r2SCAN+rVV10 run on Cs2HgI2F2 (I4/mmm, #139) finished: bulk over shear modulus = 2.81, longitudinal sound speed = 2.29 km/s, transverse sound speed = 1.12 km/s, mean sound speed = 1.26 km/s, Debye temperature = 119 K, minimum lattice thermal conductivity = 0.25 W/(m K)
DFT-r2SCAN run on Nb6CuGa (Pm-3, #200) (remark: metallic, and in good metals electrons carry most of the heat) finished: bulk over shear modulus = 2.85, longitudinal sound speed = 5.49 km/s, transverse sound speed = 2.69 km/s, mean sound speed = 3.02 km/s, Debye temperature = 350 K, minimum lattice thermal conductivity = 0.92 W/(m K)
DFT-r2SCAN run on Y3RhPd2InSn2 (Amm2, #38) (remark: metallic, and in good metals electrons carry most of the heat) finished: bulk over shear modulus = 2.51, longitudinal sound speed = 4.45 km/s, transverse sound speed = 2.27 km/s, mean sound speed = 2.54 km/s, Debye temperature = 273 K, minimum lattice thermal conductivity = 0.65 W/(m K)
DFT-r2SCAN run on BaPdPtGa2 (P4/nmm, #129) (remark: metallic, and in good metals electrons carry most of the heat) finished: bulk over shear modulus = 4.76, longitudinal sound speed = 3.47 km/s, transverse sound speed = 1.41 km/s, mean sound speed = 1.59 km/s, Debye temperature = 172 K, minimum lattice thermal conductivity = 0.46 W/(m K)
DFT-r2SCAN run on Ti4Pd5Al (Pmmm, #47) (remark: metallic, and in good metals electrons carry most of the heat) finished: bulk over shear modulus = 2.74, longitudinal sound speed = 5.46 km/s, transverse sound speed = 2.70 km/s, mean sound speed = 3.03 km/s, Debye temperature = 364 K, minimum lattice thermal conductivity = 0.98 W/(m K)
DFT-r2SCAN run on La4Ge5Si2 (P2/m, #10) (remark: metallic, and in good metals electrons carry most of the heat) finished: bulk over shear modulus = 1.65, longitudinal sound speed = 4.63 km/s, transverse sound speed = 2.68 km/s, mean sound speed = 2.97 km/s, Debye temperature = 307 K, minimum lattice thermal conductivity = 0.67 W/(m K)
r2SCAN+U run on CoFeF4 (P2_1/c, #14) finished: bulk over shear modulus = 3.30, longitudinal sound speed = 6.00 km/s, transverse sound speed = 2.79 km/s, mean sound speed = 3.14 km/s, Debye temperature = 409 K, minimum lattice thermal conductivity = 1.2 W/(m K)
r2SCAN+rVV10 run on CaPO3F·2H2O (P-1, #2) finished: bulk over shear modulus = 2.34, longitudinal sound speed = 5.47 km/s, transverse sound speed = 2.85 km/s, mean sound speed = 3.19 km/s, Debye temperature = 443 K, minimum lattice thermal conductivity = 1.4 W/(m K)